Simulation summary

compound; space group; theory; minimum optical phonon frequency ω_min at the Γ point (imaginary modes negative) [cm-1]
CsKSnZn; Ama2; PET-OMAD-S (machine-learned potential); 37.30